Calculated properties

We ran revPBE on HfZrGe2O8 in I-4, #82 and found that its theoretical smallest direct gap is 4.213 eV.